First-principles data

When the point defect C_{Si} in 4H-SiC (4H polytype, charge 0, C3v symmetry, atom: the defect's C, with 4 C as neighbours) is calculated with DFT-r2SCAN, the on-site force constant along the stiffest axis (all other atoms fixed) is 21.4 eV/Å², the intermediate principal value of the onsite force-constant tensor Φii (all other atoms clamped) is 21.0 eV/Å² and the smallest eigenvalue of the on-site force-constant matrix with all other atoms held fixed is 20.7 eV/Å².

We ran DFT-r2SCAN on the N_{O}-H_{i} complex in HfO2 (space group Pca21, #29) (charge 0, at a 3-fold site of O, C1 symmetry, atom: the defect's N, with 1 H, 3 Hf and 1 O as neighbours) and found that its on-site force constant along the stiffest axis (all other atoms fixed) is 44.4 eV/Å², its intermediate principal value of the onsite force-constant tensor Φii (all other atoms clamped) is 25.5 eV/Å² and its smallest eigenvalue of the on-site force-constant matrix with all other atoms held fixed is 14.0 eV/Å².